[LAK] rhombohedral Ti2WHf2C5 (R3m), under uniaxial strain of +2.25% in the [1-100] direction: atomic volume = 11.4 Å^3/atom
[PBE+D3] hexagonal CaKCO3F (P-6m2), -2.4% isotropic strain within the (0001) plane: average high-frequency dielectric constant = 2.467, orientationally averaged refractive index in the long-wavelength limit = 1.571, Δn (n_e − n_o) = -0.133
[DFT-PBE] ZrMnSn (P-62m): largest single-site spin moment (m_max) = 3.240 μB
[DFT-r2SCAN] cubic SnCoNb (F-43m), +0.75% isotropic strain within the (001) plane: strain energy E_s = 2.065 meV/atom, average in-plane stress (σ_xx + σ_yy)/2 (tensile > 0) = 2.603 GPa
[PET-OMAD-S (machine-learned potential)] monoclinic Al2In4As5Sb (Cm), +1% isotropic strain within the (100) plane: strain energy E_s = 1.793 meV/atom, average in-plane stress (σ_xx + σ_yy)/2 (tensile > 0) = 1.045 GPa
[DFT-PBE] antiperovskite SnSr3O (Pm-3m), under uniaxial strain of -1% in the [110] direction: theoretical VBM–CBM gap = 0.00 eV
[PBEsol+D3(BJ)] KMgSb (P4/nmm) (remark: doubtful): direction-averaged hole mass m_h (harmonic mean) = 0.501 mₑ
[DFT-PBEsol] TaNbC2 (P4/mmm): Debye characteristic temperature from elastic data = 665.0 K